Simulation summary

When the etch step (*Si)(*SiH)2SiH + HCl(g) → (*Si)(*SiH)2SiCl + H2(g) (HCl replacing H) on H-Si(110) surface with each top Si atom singly terminated (simulation cell of 1.25 nm²) is calculated with HSE06-D3(BJ)//r2SCAN+rVV10 (remark: not checked against measurements), the pre-reaction adsorption energy (negative = favorable) is -0.16 eV, the overall reaction energy (isolated reactants to isolated products) is -0.80 eV and the ΔE$_{rxn}$ from isolated reactants to adsorbed products (before desorption) is -0.11 eV.